Calculated properties

Q: What does r2SCAN meta-GGA give for Ag2NiCr2S6 (space group C2/m, #12)?
A: The minimum Ni–S interatomic distance is 2.27 Å, the minimum Cr–S interatomic distance is 2.36 Å and the minimum Ag–S interatomic distance is 2.37 Å.

Task: estimate the r²SCAN + spin-orbit coupling result for RaBiO2Br (space group Cmcm, #63).
Answer: spin-orbit-induced spin splitting in the valence band 0.00 meV, linear-in-k valence-band spin-splitting parameter 0.00 eV Å, energy separation of the spin-split conduction bands 0.00 meV and linear spin-splitting coefficient of the conduction band 0.00 eV Å

Task: estimate the r2SCAN meta-GGA result for Rh5CuZn4 (space group P4/mmm, #123).
Answer: ρλ along the worst axis 12.1 ×10⁻¹⁶ Ω m² and transport spin polarisation 13 %

Q: What does r²SCAN+U give for Ni2FeTi3(PO4)6 (space group R3, #146)?
A: The 3d-projected electron count per Ni site in the occupied bands is 8.2, the centre of gravity of the occupied Ni 3d states with respect to the top of the valence band is -5.48 eV, the 3d-projected electron count per Fe site in the occupied bands is 6.1, the centre of gravity of the occupied Fe 3d states with respect to the top of the valence band is -3.53 eV, the 3d-projected electron count per Ti site in the occupied bands is 1.9 and the centre of gravity of the occupied Ti 3d states with respect to the top of the valence band is -6.68 eV.

Q: What does r2SCAN meta-GGA give for CaMnPdAs2 (space group I-4m2, #119)?
A: The density of states at the Fermi level is 0.45 per eV per atom.

Task: estimate the r2SCAN meta-GGA result for Ta4MoIr5 (space group P4/mmm, #123).
Answer: interband ε2 at 3 eV 26 and interband ε2 at 5 eV 13

Q: What does r2SCAN meta-GGA give for MgZr6Bi2 (space group P-62m, #189)?
A: The avg. Bader charge (Mg) is 1.31 e, the avg. Bader charge (Zr) is 0.39 e and the avg. Bader charge (Bi) is -1.71 e.

Q: What does r2SCAN meta-GGA give for Tm(SO4)(OH) (space group P21/c, #14)?
A: The avg. Bader charge (Tm) is 2.34 e, the avg. Bader charge (H) is 0.60 e, the avg. Bader charge (S) is 4.14 e and the avg. Bader charge (O) is -1.42 e.

Task: estimate the r²SCAN+U result for GaVMoO6 (space group P42nm, #102).
Answer: total magnetic moment per atom 0.00 μ_B/atom

Task: estimate the r2SCAN meta-GGA result for K2Al2Si3O10 (space group Fdd2).
Answer: V/N 14.7 Å³/atom

Task: estimate the r2SCAN meta-GGA result for Fe3Pd (space group Fm-3m, #225).
Answer: μ0M 2.08 T and degree of spin polarisation at the Fermi energy -57 %

Task: estimate the r2SCAN meta-GGA result for VZn (space group Cmme, #67) (remark: metallic, and in good metals electrons carry most of the heat).
Answer: bulk-to-shear modulus ratio 2.16, longitudinal wave speed cL 5.73 km/s, transverse wave speed cT 3.06 km/s, vm 3.42 km/s, TD 428 K and κL,min 1.2 W/m·K